Calculated properties

With HSE, we obtain for P-4m2 Si3Ge(112) [diamond structure (110)] on F-43m GaAs(110) (remark: not checked against measurements) a hole barrier from Si3Ge into GaAs of 0.03 eV and an electron barrier from GaAs into Si3Ge of -0.46 eV.
Calculations on chalcopyrite silver gallium telluride (101) with a tetragonal cadmium tin arsenide (101) overlayer, fit 2 with r²SCAN+rVV10 (remark: this method missed its lab check) yield a hole barrier from CdSnAs2 into AgGaTe2 of 0.11 eV and an electron barrier from AgGaTe2 into CdSnAs2 of -0.50 eV.
With r²SCAN+rVV10 with HSE06 band edges, we obtain for monoclinic Bi2In4S9(001) with a zinc-blende beryllium telluride (110) overlayer a hole barrier from BeTe into Bi2In4S9 of 1.29 eV and an electron barrier from Bi2In4S9 into BeTe of 1.37 eV.
Calculations on trigonal SrZn2P2(0001) with a tetragonal Zr3GeO8(001) overlayer with r²SCAN+rVV10 with HSE06 band edges yield a hole barrier from Zr3GeO8 into SrZn2P2 of -4.42 eV and an electron barrier from SrZn2P2 into Zr3GeO8 of -0.15 eV.
Calculations on tetragonal lead titanate (100) with an orthorhombic antimony selenide (100) overlayer with r²SCAN+rVV10 with HSE06 band edges yield a hole barrier from Sb2Se3 into PbTiO3 of 0.20 eV and an electron barrier from PbTiO3 into Sb2Se3 of -1.32 eV.
With r²SCAN+rVV10 with HSE06 band edges, we obtain for cubic germanium telluride (100) with a titanium dioxide (100) (P4_2/mnm) overlayer a hole barrier from TiO2 into GeTe of -3.28 eV and an electron barrier from GeTe into TiO2 of -0.19 eV.
With r²SCAN+rVV10 with HSE06 band edges, we obtain for rhombohedral SrZrN2(10-14) with an orthorhombic indium monosulfide (010) overlayer a hole barrier from InS into SrZrN2 of -1.00 eV and an electron barrier from SrZrN2 into InS of -0.26 eV.
Calculations on F-43m InP(110) on I-42d CdSnAs2(110) with r²SCAN+rVV10 (remark: not checked against measurements) yield a hole barrier from InP into CdSnAs2 of -0.40 eV and an electron barrier from CdSnAs2 into InP of 0.65 eV.
Calculations on trigonal Rb2PtC2(10-10) with a tetragonal cadmium tin arsenide (100) overlayer with r²SCAN+rVV10 with HSE06 band edges yield a hole barrier from CdSnAs2 into Rb2PtC2 of -0.69 eV and an electron barrier from Rb2PtC2 into CdSnAs2 of -1.99 eV.
With r²SCAN+rVV10 with HSE06 band edges, we obtain for orthorhombic Y3TaO7(100) with a monoclinic aluminum niobate (110) overlayer a hole barrier from AlNbO4 into Y3TaO7 of -1.37 eV and an electron barrier from Y3TaO7 into AlNbO4 of -1.32 eV.
Calculations on M-LiTa3O8(110) with a monoclinic hafnium trisulfide (001) overlayer with r²SCAN+rVV10 with HSE06 band edges yield a hole barrier from HfS3 into LiTa3O8 of 0.97 eV and an electron barrier from LiTa3O8 into HfS3 of -1.99 eV.
With r²SCAN+rVV10 with HSE06 band edges, we obtain for rhombohedral germanium telluride (11-20) with a cubic zinc sulfide (110) overlayer a hole barrier from ZnS into GeTe of -1.73 eV and an electron barrier from GeTe into ZnS of 0.97 eV.